{"formula": "Ca₂Pb (dicalcium plumbide)", "sg": "Pnma, #62", "case": "at T = 600 K", "xc": "DFT-r2SCAN", "median free path (heat carriers) [nm]": 11, "median speed (heat carriers) [km/s]": 1.7, "median lifetime (heat carriers) [ps]": 6.4}
{"formula": "Mg₂VF₆", "sg": "P4₂/mnm, #136", "case": "at T = 300 K", "xc": "r2SCAN+U", "median free path (heat carriers) [nm]": 27, "median speed (heat carriers) [km/s]": 3.5, "median lifetime (heat carriers) [ps]": 7.1}
{"formula": "Ti₄GeSi₇", "sg": "I2₁2₁2₁, #24", "case": "at T = 600 K", "xc": "DFT-r2SCAN", "median free path (heat carriers) [nm]": 45, "median speed (heat carriers) [km/s]": 4.4, "median lifetime (heat carriers) [ps]": 7.4}
{"formula": "SiC (silicon carbide)", "sg": "P6₃mc, #186", "case": "at T = 600 K", "xc": "DFT-r2SCAN", "median free path (heat carriers) [nm]": 160, "median speed (heat carriers) [km/s]": 6.6, "median lifetime (heat carriers) [ps]": 14}
{"formula": "In2MoO6", "sg": "P42/mnm", "case": "at 600 K", "xc": "DFT-r2SCAN", "median free path (heat carriers) [nm]": 8.4, "median speed (heat carriers) [km/s]": 3.2, "median lifetime (heat carriers) [ps]": 2.1}
{"formula": "orthorhombic ZnSiN2", "sg": "Pna21", "case": "at 300 K", "xc": "DFT-r2SCAN", "median free path (heat carriers) [nm]": 690, "median speed (heat carriers) [km/s]": 4.7, "median lifetime (heat carriers) [ps]": 130}
{"formula": "Bi₂CuPtO₆", "sg": "P2₁/c, #14", "case": "at T = 300 K", "xc": "DFT-r2SCAN", "median free path (heat carriers) [nm]": 50, "median speed (heat carriers) [km/s]": 2.1, "median lifetime (heat carriers) [ps]": 21}
{"formula": "KV(SO4)2", "sg": "R-3", "case": "at 600 K", "xc": "r2SCAN+U", "median free path (heat carriers) [nm]": 1.8, "median speed (heat carriers) [km/s]": 2.8, "median lifetime (heat carriers) [ps]": 0.75}
{"formula": "Ba₂Cu₇(AsO₄)₆", "sg": "P-1, #2", "case": "at T = 600 K", "xc": "DFT-r2SCAN", "median free path (heat carriers) [nm]": 13, "median speed (heat carriers) [km/s]": 2.5, "median lifetime (heat carriers) [ps]": 5.2}
{"formula": "Hg₃AsSe₄I", "sg": "P6₃mc, #186", "case": "at T = 300 K", "xc": "r2SCAN+rVV10", "median free path (heat carriers) [nm]": 26, "median speed (heat carriers) [km/s]": 1.2, "median lifetime (heat carriers) [ps]": 18}
{"formula": "Mg₃Nb₂O₈", "sg": "Cmce, #64", "case": "at T = 600 K", "xc": "DFT-r2SCAN", "median free path (heat carriers) [nm]": 23, "median speed (heat carriers) [km/s]": 3.7, "median lifetime (heat carriers) [ps]": 5.7}
{"formula": "Ru(TeO3)2", "sg": "P21/c", "case": "at 300 K", "xc": "DFT-r2SCAN", "median free path (heat carriers) [nm]": 42, "median speed (heat carriers) [km/s]": 2.1, "median lifetime (heat carriers) [ps]": 17}
{"formula": "Li₃As (lithium arsenide)", "sg": "P6₃/mmc, #194", "case": "at T = 300 K", "xc": "DFT-r2SCAN", "median free path (heat carriers) [nm]": 14, "median speed (heat carriers) [km/s]": 3.2, "median lifetime (heat carriers) [ps]": 4.2}
{"formula": "BaLa2Sc2O7", "sg": "P42/mnm", "case": "at 600 K", "xc": "DFT-r2SCAN", "median free path (heat carriers) [nm]": 18, "median speed (heat carriers) [km/s]": 2.8, "median lifetime (heat carriers) [ps]": 6.4}
{"formula": "perovskite NdRhO3", "sg": "Pnma", "case": "at 300 K", "xc": "DFT-r2SCAN", "median free path (heat carriers) [nm]": 31, "median speed (heat carriers) [km/s]": 2.8, "median lifetime (heat carriers) [ps]": 11}
{"formula": "SrCaCoN2", "sg": "C2/m", "case": "at 300 K", "xc": "DFT-r2SCAN", "median free path (heat carriers) [nm]": 33, "median speed (heat carriers) [km/s]": 2.8, "median lifetime (heat carriers) [ps]": 9.5}
{"formula": "La₃(BO₃)S₃", "sg": "P-1, #2", "case": "at T = 300 K", "xc": "DFT-r2SCAN", "median free path (heat carriers) [nm]": 38, "median speed (heat carriers) [km/s]": 2.6, "median lifetime (heat carriers) [ps]": 12}
{"formula": "LiBC (lithium borocarbide)", "sg": "P6₃/mmc, #194", "case": "at T = 300 K", "xc": "DFT-r2SCAN", "median free path (heat carriers) [nm]": 42, "median speed (heat carriers) [km/s]": 9.5, "median lifetime (heat carriers) [ps]": 6.8}
{"formula": "Ta₃Ge", "sg": "I-4, #82", "case": "at T = 300 K", "xc": "DFT-r2SCAN", "median free path (heat carriers) [nm]": 60, "median speed (heat carriers) [km/s]": 2.2, "median lifetime (heat carriers) [ps]": 23}
{"formula": "Rh₂Te₂IBr", "sg": "Cm, #8", "case": "at T = 300 K", "xc": "r2SCAN+rVV10", "median free path (heat carriers) [nm]": 40, "median speed (heat carriers) [km/s]": 1.9, "median lifetime (heat carriers) [ps]": 18}
{"formula": "Ba₂Cd₂O₂TeSe", "sg": "P3m1, #156", "case": "at T = 300 K", "xc": "r2SCAN+rVV10", "median free path (heat carriers) [nm]": 18, "median speed (heat carriers) [km/s]": 1.7, "median lifetime (heat carriers) [ps]": 12}
{"formula": "CaAl4Te7", "sg": "Pmn21", "case": "at 300 K", "xc": "r2SCAN+rVV10", "median free path (heat carriers) [nm]": 36, "median speed (heat carriers) [km/s]": 1.5, "median lifetime (heat carriers) [ps]": 23}
{"formula": "KSmHP₃O₁₀", "sg": "P-1, #2", "case": "at T = 300 K", "xc": "DFT-r2SCAN", "median free path (heat carriers) [nm]": 23, "median speed (heat carriers) [km/s]": 2.5, "median lifetime (heat carriers) [ps]": 7.6}
{"formula": "Ni₃PdO₆", "sg": "R3, #146", "case": "at T = 300 K", "xc": "r2SCAN+U", "median free path (heat carriers) [nm]": 74, "median speed (heat carriers) [km/s]": 3.7, "median lifetime (heat carriers) [ps]": 16}
{"formula": "zinc silicate phase II", "case": "at T = 600 K", "xc": "DFT-r2SCAN", "median free path (heat carriers) [nm]": 33, "median speed (heat carriers) [km/s]": 2.9, "median lifetime (heat carriers) [ps]": 9.9}
{"formula": "BaFe₂Se₃", "sg": "Pm, #6", "case": "at T = 300 K", "xc": "r2SCAN+rVV10", "median free path (heat carriers) [nm]": 1.9, "median speed (heat carriers) [km/s]": 1.2, "median lifetime (heat carriers) [ps]": 1.7}
{"formula": "Ag₂ZnSiTe₄", "sg": "I-4, #82", "case": "at T = 300 K", "xc": "r2SCAN+rVV10", "median free path (heat carriers) [nm]": 36, "median speed (heat carriers) [km/s]": 1.5, "median lifetime (heat carriers) [ps]": 22}
{"formula": "LuTa₃O₉", "sg": "Pnma, #62", "case": "at T = 600 K", "xc": "DFT-r2SCAN", "median free path (heat carriers) [nm]": 9.6, "median speed (heat carriers) [km/s]": 2.5, "median lifetime (heat carriers) [ps]": 3.2}
{"formula": "Ga2O(PO4)", "sg": "P-1", "case": "at 300 K", "xc": "DFT-r2SCAN", "median free path (heat carriers) [nm]": 8.8, "median speed (heat carriers) [km/s]": 3.3, "median lifetime (heat carriers) [ps]": 2.3}
{"formula": "AgGaGeS₄ (AGGS)", "sg": "I-4, #82", "case": "at T = 300 K", "xc": "DFT-r2SCAN", "median free path (heat carriers) [nm]": 49, "median speed (heat carriers) [km/s]": 2.0, "median lifetime (heat carriers) [ps]": 23}
{"formula": "CsYZnTe₃", "sg": "Cmcm, #63", "case": "at T = 300 K", "xc": "r2SCAN+rVV10", "median free path (heat carriers) [nm]": 12, "median speed (heat carriers) [km/s]": 1.4, "median lifetime (heat carriers) [ps]": 9.5}
{"formula": "V5S8", "sg": "C2/m", "case": "at 300 K", "xc": "DFT-r2SCAN", "median free path (heat carriers) [nm]": 46, "median speed (heat carriers) [km/s]": 3.4, "median lifetime (heat carriers) [ps]": 12}